## adsorbate-free Ag(111), surface Ag atom (bonded to 9 Ag, and to Al of the adsorbate; level with the adsorbate-free surface's top heavy atom; one of 3 alike) beside the adsorbed product of the step AlMe3 → AlMe2* + Me*, areal coverage of 0.87 per square nanometer
RPBE ΔSCF on r2SCAN+rVV10 geometries results
remark: its lab check passed, but had no case like this; the product may have lower forms
Ag 3d5/2 core-level binding energy (CLBE, Fermi-level reference, aligned to one measured peak): 368.36 eV
Ag 3d5/2 CLS relative to the substrate component: 0.05 eV